Simulation summary

| Compound | Space group | Functional | Result |
|---|---|---|---|
| SrIr2Sn2 | I4/mmm | r²SCAN | worst-axis ρ0λ 13.7 ×10⁻¹⁶ Ω m² |
| Fe-Ni-Ir compound Fe₂NiIr₆ | P4₂/mnm, tetragonal | r²SCAN | worst-axis ρ0λ 13.8 ×10⁻¹⁶ Ω m² |
| Ni-Ir-Zn compound Ni₂IrZn₃ | P3̄m1, trigonal | r²SCAN | worst-axis ρ0λ 20.5 ×10⁻¹⁶ Ω m² |
| Sr-Zn compound SrZn₄ | Cmcm, orthorhombic | r²SCAN | worst-axis ρ0λ 16.9 ×10⁻¹⁶ Ω m² |
| Cr₂ZrCP | Cmcm, orthorhombic | r²SCAN | worst-axis ρ0λ 32.8 ×10⁻¹⁶ Ω m²; spin polarization of the current -24 % |
| Pt-Au-Zn compound PtAu₂Zn₄ | Cmmm, orthorhombic | r²SCAN | worst-axis ρ0λ 12.1 ×10⁻¹⁶ Ω m² |
| niobium cobalt boride NbCoB₃ | Cmcm, orthorhombic | r²SCAN | worst-axis ρ0λ 23.4 ×10⁻¹⁶ Ω m² |
| Y₈GeSe₄S₃ | R3̄m, rhombohedral | r²SCAN | worst-axis ρ0λ 31.7 ×10⁻¹⁶ Ω m² |
| Sr-La-Au compound SrLa₅Au₆ | Cmmm, orthorhombic | r²SCAN | worst-axis ρ0λ 16.5 ×10⁻¹⁶ Ω m² |
| Mg14ZrSn | P-6m2 | r²SCAN | worst-axis ρ0λ 32.5 ×10⁻¹⁶ Ω m² |
| Gd-Ni compound GdNi | Cmcm, orthorhombic | r²SCAN | worst-axis ρ0λ 20.2 ×10⁻¹⁶ Ω m²; spin polarization of the current -11 % |
| Sc-Ru-Sn compound ScRu₂Sn | P4/mmm, tetragonal | r²SCAN | worst-axis ρ0λ 13.7 ×10⁻¹⁶ Ω m² |
| scandium iridium germanide Sc₄IrGe₈ | Pmm2, orthorhombic | r²SCAN | worst-axis ρ0λ 58.0 ×10⁻¹⁶ Ω m² |
| hafnium osmium silicide HfOsSi | P6̄2m, hexagonal | r²SCAN | worst-axis ρ0λ 35.2 ×10⁻¹⁶ Ω m² |
| calcium platinum oxide Ca₃PtO₆ | R3̄, rhombohedral | r²SCAN | worst-axis ρ0λ 62.9 ×10⁻¹⁶ Ω m²; spin polarization of the current -100 % |
| lanthanum cobalt palladium arsenide La₂CoPd₃As₄ | P4̄m2, tetragonal | r²SCAN | worst-axis ρ0λ 94.3 ×10⁻¹⁶ Ω m² |
| V-Fe-Ru compound VFeRu₃ | P1̄, triclinic | r²SCAN | worst-axis ρ0λ 21.9 ×10⁻¹⁶ Ω m² |
| PdPt4InGe | P4/mmm | r²SCAN | worst-axis ρ0λ 17.4 ×10⁻¹⁶ Ω m² |
| strontium platinum gallium arsenide Sr₂Pt₄GaAs₃ | P4̄m2, tetragonal | r²SCAN | worst-axis ρ0λ 35.7 ×10⁻¹⁶ Ω m² |
| Mo2MnFe3 | P63/mmc | r²SCAN | worst-axis ρ0λ 24.3 ×10⁻¹⁶ Ω m²; spin polarization of the current 29 % |
| Ca-Rh-Zn compound Ca₂RhZn | Amm2, orthorhombic | r²SCAN | worst-axis ρ0λ 31.8 ×10⁻¹⁶ Ω m² |
| strontium platinum bismuth antimonide Sr₂Pt₄BiSb₃ | P4̄m2, tetragonal | r²SCAN | worst-axis ρ0λ 44.9 ×10⁻¹⁶ Ω m² |
| Y-Pt-Al compound Y₂Pt₃Al₅ | Cmc2₁, orthorhombic | r²SCAN | worst-axis ρ0λ 77.6 ×10⁻¹⁶ Ω m² |
| Hf-Ag compound Hf₂Ag | I4/mmm, tetragonal | r²SCAN | worst-axis ρ0λ 24.9 ×10⁻¹⁶ Ω m² |
| Th-Pb compound Th₅Pb₃ | P6₃/mcm, hexagonal | r²SCAN | worst-axis ρ0λ 39.4 ×10⁻¹⁶ Ω m² |
| Zr3Rh2In3 | P-62m | r²SCAN | worst-axis ρ0λ 35.4 ×10⁻¹⁶ Ω m² |
| Sc₅GeS₄ | I4/m, tetragonal | r²SCAN | worst-axis ρ0λ 15.4 ×10⁻¹⁶ Ω m² |
| Ba-Sr-Ca-Pt compound BaSrCa₂Pt | P4/mmm, tetragonal | r²SCAN | worst-axis ρ0λ 30.6 ×10⁻¹⁶ Ω m²; spin polarization of the current -13 % |
| Ni-Ir compound Ni₂Ir | C2/m, monoclinic | r²SCAN | worst-axis ρ0λ 14.9 ×10⁻¹⁶ Ω m²; spin polarization of the current 24 % |
| Ba-Ca-Ir compound Ba₂CaIr | Immm, orthorhombic | r2SCAN+rVV10 | worst-axis ρ0λ 47.9 ×10⁻¹⁶ Ω m² |
| europium rhodium boride EuRh₃B₂ | P6/mmm, hexagonal | r²SCAN | worst-axis ρ0λ 30.5 ×10⁻¹⁶ Ω m²; spin polarization of the current -34 % |
| Co5Al2SiB2 | P4/mbm | r²SCAN | worst-axis ρ0λ 30.9 ×10⁻¹⁶ Ω m²; spin polarization of the current 30 % |